{"compound": "one germanium atom replacing titanium at a lattice site 4.2 Å below the terminating aluminum layer of the gamma-phase TiAl (110) surface", "system": "reference cell for Miller indices: 4 atoms", "method": "rev-vdW-DF2", "remark": "this method missed its lab check on pure metals", "substitution energy (Ge taken from solid Ge, Ti returned to solid Ti) [eV]": 0.11}
{"compound": "wurtzite GaN with Sr on 12.5% of the cation sites and Ti on 12.5% of the cation sites", "system": "stress-free, one quasi-random Ga36Sr6Ti6N48 cell, lowest unconstrained path found for polarization reversal in 48 formula units", "method": "r2SCAN+rVV10", "volume per cation site (at the transition state) [Å³]": 25.06, "c/a ratio (at the transition state)": 1.590, "calculated band gap (at the transition state) [eV]": 1.44}
{"compound": "amorphous InZnO_x (In/Zn = 1/1)", "system": "O atom (bonded to 2 In and 2 Zn; 3.48 Å from the defect) at interstitial H (charge -1; as a hydroxyl; nearest metals In at 2.7 Å, In at 2.7 Å, In at 2.9 Å, In at 3.1 Å and Zn at 3.1 Å)", "method": "HSE06 on r2SCAN geometries", "remark": "such values missed their lab check; a learned potential made the glass; it may ionize in a larger cell; metals trap two of the electrons, and in HSE06 such forms are almost never as stable as charge +1; includes a lasting rearrangement of the glass", "quadrupole coupling C_Q of ¹⁷O [MHz]": -3.55}
{"compound": "amorphous MgSiO3 network", "system": "reaction Si-O + H2O → Si-OH + H-O of one molecule with one Si-O bond, for cleavage of an individual 1.6 Å Si–O bond chosen for a low-lying transition state, target Si bearing 4 O, departing O shared by 1 Si and 3 Mg at 116°, 118° and 139° to that bond", "method": "r2SCAN on r2SCAN+rVV10 geometries", "remark": "not checked against measurements; a learned potential made the glass; other bonds change too; the search is unsure in glasses with a metal; counted from a lower form of the glass", "energy of the molecule beside the bond before it reacts (relative to the free gas and the empty glass) [eV]": -1.00}